With OFR2, we obtain for tetragonal Hg3SnSeTe3 (space group P4/mmm, No. 123) (on the lattice of Pb3SnSeTe3) an average DOS within approximately ±0.2 eV of the Fermi level of 0.537 states/eV per atom.
Calculations on SnGe2 (space group P-3m1) (-0.5% biaxial strain in the (0001) plane) with DFT-HSE06 yield an average DOS within approximately ±0.2 eV of the Fermi level of 0.025 states/eV per atom, a strain energy of 0.563 meV atom⁻¹ and a direction-averaged in-plane stress σip (positive for tension) of -0.699 GPa.
Calculations on orthorhombic ZnSc2In (space group Cmcm, No. 63) with DFT-PBEsol (remark: doubtful: the cells may differ in a second way, such as a distortion that only some of them made, so their differences needn't come from the stated change) yield an average DOS within approximately ±0.2 eV of the Fermi level of 0.807 states/eV per atom.
Calculations on Pt8NiPd (space group P4/m) (+1.6% biaxial strain in the (001) plane, other dimensions held) with DFT-HSE06 yield an average DOS within approximately ±0.2 eV of the Fermi level of 0.494 states/eV per atom, a spin polarisation near the Fermi level of -42.84 % and a maximum local spin moment of 1.509 μ_B.
Calculations on Mg2La3In (space group P4/mmm) with r2SCAN+rVV10 (remark: doubtful: the average over energy may be far from the value at the Fermi level itself, and can even change the other way) yield an average DOS within approximately ±0.2 eV of the Fermi level of 1.138 states/eV per atom.
Calculations on cubic AgCoZnGa (space group F-43m, No. 216) with AM05 yield an average DOS within approximately ±0.2 eV of the Fermi level of 0.624 states/eV per atom, an average electron speed at the Fermi level of 4.947 10⁵ m/s, a spin polarisation near the Fermi level of -20.91 % and a maximum local spin moment of 0.463 μ_B.
Calculations on Sr2Zn2In2Cd3Ga (space group C2) with r2SCAN+rVV10 yield an average DOS within approximately ±0.2 eV of the Fermi level of 0.402 states/eV per atom.
Calculations on MnCo5P (space group P4/mmm) with AM05 yield an average DOS within approximately ±0.2 eV of the Fermi level of 1.116 states/eV per atom, a spin polarisation near the Fermi level of 25.44 % and a maximum local spin moment of 1.326 μ_B.